DFT results

PBE+D3(BJ) predicts that a sheet of Sb2Te3 (Pnma) (2 layers) has a conduction band minimum below the vacuum level of 4.06 eV. PBE+D3(BJ) gives a (010)-oriented monoclinic sodium hydroxide surface (No. 11) (8.4 Å film) a conduction band minimum below the vacuum level of 1.53 eV. PBE+D3(BJ) predicts that an isolated sheet of ordered HfS1.5Se0.5 (No. 8) (2 layers) has a conduction band minimum below the vacuum level of 5.19 eV. RPBE predicts that the (100) surface of Li2GeO3 (Cmc21) (4.8 Å film) has a conduction band minimum below the vacuum level of 2.13 eV. hybrid DFT (HSE06) predicts that a sheet of Hf2Pt2SeS7 (remark: doubtful) has a conduction band minimum below the vacuum level of 4.66 eV. LAK gives a (001)-oriented monoclinic silver(I) carbonate surface (5.0 Å film) a conduction band minimum below the vacuum level of 4.26 eV. hybrid DFT (HSE06) predicts that the (11-20) surface of Hg2Mg3S4Se (R3m) (4.1 Å film) has a conduction band minimum below the vacuum level of 3.40 eV. DFT (LDA) predicts that an isolated sheet of BiSbSe3 (No. 160) (2 layers) (remark: doubtful) has a conduction band minimum below the vacuum level of 5.35 eV.